## orthorhombic intermetallic Ta3WCo2 (space group #42)
PBEsol results
E_f: -0.21 eV/atom

## hexagonal intermetallic Mg3Ru (space group #194)
PBEsol results
E_f: 0.07 eV/atom

## hexagonal cobalt silicide (Co2Si) (space group #194)
PET-OMat-S (machine-learned potential) results
E_f: -0.37 eV/atom
measured: Co2Si (Pnma): formation enthalpy -27.6 kcal/mol (298 K, listed as formation energy)

## rhombohedral Ga2As2STe5 (space group #160)
rVV10 results
E_f: -0.11 eV/atom

## tetragonal strontium telluride (SrTe3) (space group #127)
WC results
E_f: -0.82 eV/atom

## orthorhombic vanadium titanium rhenium sulfide (V2TiReS8) (space group #25)
HSE06+D3(BJ) results
E_f: -1.13 eV/atom

## cubic intermetallic MgYPdAg (space group #216)
WC results
remark: doubtful: it includes the strain energy of another functional's geometry
E_f: -0.56 eV/atom

## hexagonal HfB2
PBEsol results
E_f: -1.08 eV/atom
measured: formation enthalpy -329 kJ/mol (298 K)